First-principles data

HSE06 hybrid DFT gives an In–Ni defect pair (In_{Si}–Ni_{i}) in diamond cubic Si (space group Fd-3m) (charge 0, spin 1/2, about Cs symmetry, nucleus: Si with 4 Si at 2.36 Å, 5.89 Å from the atom with the most spin, mean of 2 alike) (remark: the isotropic part lacks core polarization) a ²⁹Si isotropic hf coupling (A_xx + A_yy + A_zz)/3 of -15.3 MHz and a ²⁹Si dipolar hyperfine coupling T (A∥ = a_iso + 2T) of -2.34 MHz.
DD-PBE0 on HSE06 geometries predicts that Mn at the Si position (MnSi) in 3C-SiC (3C polytype, charge -1, spin 2, about Cs symmetry, nucleus: Si with 4 C at 1.86 to 1.90 Å, 3.07 Å from the atom with the most spin, mean of 4 alike, the higher in isotropic coupling's size of 2 such) (remark: the isotropic part lacks core polarization) has a ²⁹Si isotropic hf coupling (A_xx + A_yy + A_zz)/3 of -8.14 MHz and a ²⁹Si dipolar hyperfine coupling T (A∥ = a_iso + 2T) of -0.58 MHz.